DFT results

crystal & space group & system & method & remark & result & experiment \\
\hline
CaPb2Br6 (calcium lead bromide) & No. 166 & - & rVV10 & - & bulk modulus B0 18 GPa & - \\
NbZrSe3Te & No. 6 & under biaxial strain of -3% in the (001) plane & r2SCAN+rVV10 & - & first-shell Te bond distance (max.) 2.875 Å; perpendicular strain ε⊥ along the (001) normal 1.556 % & - \\
Lu2Zr2S7 & Fd-3m & - & GGA-PBEsol & - & bulk modulus B0 84 GPa & - \\
Hf-Fe-Co compound Hf4Fe3Co & No. 123 & - & HSE & doubtful: the cell isn't fully relaxed & theoretical band gap Eg 0.00 eV & - \\
SrMg4Ge3 & P4/mmm & - & r²SCAN & - & DOS within ~0.2 eV of EF 0.114 states/eV per atom; polycrystalline shear modulus in the Voigt-Reuss-Hill approximation 42.85 GPa; VRH Young's modulus 101.4 GPa; elastic modulus C11 117.6 GPa; elastic modulus C12 15.48 GPa; elastic modulus C13 26.10 GPa & - \\
Al4Ga4P5As3 & No. 25 & under an applied pressure of 4 GPa & PBEsol+D3(BJ) & - & strong-absorption onset (α = 10 μm⁻¹) 2.785 eV; optical reflectivity at a wavelength of 589 nm 32.46 %; index of refraction n for 589 nm light 3.647; imaginary refractive index (589 nm) 0.063; index of refraction n for 193 nm light 1.327; imaginary refractive index (193 nm) 2.855 & - \\
La2Pd4Si4ON & P4/mmm & - & MS1 & doubtful: it includes the strain energy of another functional's geometry & heat of formation -1.11 eV atom⁻¹ & - \\
Ag2F3 (silver fluoride) & No. 167 & starting from the R-3 structure & r²SCAN & - & crystallographic density Dx 6.310 g/cc; nearest-neighbor distance averaged over all atoms 2.217 Å; a-axis lattice constant 6.021 Å; shortest distance between silver and a neighbouring atom 2.188 Å & - \\
CH3PbNO & No. 62 & - & GGA-PBEsol & - & orientationally averaged effective hole mass (harmonic average) 2.835 m₀ & - \\
Pt6ZnSb & P4/mmm & - & r²SCAN & - & theoretical band gap Eg 0.00 eV & - \\
V-Al compound V2Al & No. 139 & lattice fixed to that of Nb2Al & GGA-PBEsol & - & Debye temperature from elastic constants 430.5 K & - \\
CsRbH2Cl4 & I422 & at 0.5 GPa & MACE-MPA-0 (machine-learned potential) & - & V/N 28.3 A^3/atom & - \\
Hf2ZrTiN4 & C2/m & +3% biaxial strain in the (100) plane, other dimensions held & SCAN & - & DOS within ~0.2 eV of EF 0.389 states/eV per atom & - \\
Mn-Pt-Co compound MnPt3Co2 & No. 6 & lattice fixed to that of MnFe3Co2 & v2-sregTM & - & DOS within ~0.2 eV of EF 1.151 states/eV per atom; DOS spin polarization near EF 16.60 %; largest local magnetic moment (spin contribution) 1.537 μ_B & - \\
MnF3 & Pm-3m & spins ferromagnetic & RPA@r2SCAN & doubtful: it includes the strain energy of another functional's geometry & heat of formation -2.62 eV atom⁻¹ & MnF3 (C2/c): formation enthalpy = -1071.1 kJ/mol, or -2.7753 eV/atom (298 K) \\
BaNbS3 (barium niobium sulfide) & No. 221 & under biaxial strain of +0.5% in the (001) plane & r²SCAN & - & theoretical band gap Eg 0.00 eV & - \\
Ag-Cu compound Ag9Cu & No. 12 & - & EAM (force field) & - & lowest optical-branch frequency at the BZ center (negative for an imaginary mode) 63.70 cm-1 & - \\
C6H8N10O10 & No. 2 & +1% biaxial strain parallel to (001), zero out-of-plane strain & r2SCAN+D3(BJ) & - & theoretical band gap Eg 2.63 eV & - \\
C6H3F3 & No. 15 & under an applied pressure of 3 GPa & HSE06+D3 & - & first-shell H bond distance (max.) 1.077 Å; ΔV/V0 -15.60 % & - \\
Ti3NO2 & No. 164 & - & r²SCAN & - & crystallographic density Dx 5.434 g/cc; nearest-neighbor distance averaged over all atoms 2.107 Å; a-axis lattice constant 2.966 Å; lattice parameter c 7.605 Å; mean distance d_avg of the 6 nearest atoms from the N site 2.055 Å & - \\
Ba2PrRuO6 (barium praseodymium ruthenium oxide) & No. 123 & P4/mmm configuration, 67% heteroatomic pairs & MACE-MPA-0 (machine-learned potential) & - & V/N 16.4 A^3/atom & - \\
InAl3N3Sb & Cm & - & r²SCAN & without LO-TO splitting & highest optical phonon frequency at Γ 839 cm-1 & - \\
SnPbK2GeTe4 & No. 8 & - & HSE & - & theoretical Eg^dir 1.436 eV; median of the energy distribution of optical transitions 3.613 eV & - \\
SrMnCl4 (strontium manganese chloride) & No. 10 & moments aligned ↑↑↓ & WC & - & net magnetization 0.28 μB/atom & - \\